Calculated properties

[PET-OMAD-S (machine-learned potential)] ScIn2Al (space group P4/mmm): formation energy = -0.4 eV per atom
[r2SCAN] RaSrSeTe (space group R3m): formation energy = -2.1 eV per atom
[r2SCAN] Rh2AuGe (space group P4/mmm): computed band gap = 0.0 eV
[OFR2] Ta2NbGeSi5 (space group C2) (remark: doubtful: it includes the strain energy of another functional's geometry): formation energy = -0.4 eV per atom
[r2SCAN] YAl3O6 (space group R3), under uniaxial strain of +2.25% in the [0001] direction, other dimensions fixed: computed band gap = 5.9 eV
[PBEsol] YInOSe2 (space group P4/nmm): lowest optical phonon at the zone centre (negative if imaginary) = 25.22 cm⁻¹
[HSE06+BSE] CdSnF6 (space group Fm-3m), P = 16 GPa: binding energy of the lowest direct exciton = 1.164 eV, refractive index at 589 nm with excitons = 1.486
[PET-OMat-S (machine-learned potential)] MgRh5 (space group R32), -2.4% biaxial strain in the (0001) plane (remark: without LO-TO splitting): highest zone-center phonon frequency = 336 cm⁻¹